Compound & System & Functional & Remark & Fraction of the conduction band edge state on vanadium [%] & CBM spin splitting (minority − majority) [eV] \\
\hline
monoclinic β polymorph of Ga2O3 (C2/m) with Ga-site V doping (site fraction 4.17%, dopant density 1.6×10²¹/cm³) & periodic array of neutral dopants, site beside 6 O, at the undoped r2SCAN lattice, site symmetry m, no spin-orbit coupling & TASK on r2SCAN geometries & not checked against measurements & 0.6 & 0.022 \\